TaBeSi [#194] / GGA-PBEsol / bulk modulus K: 191 GPa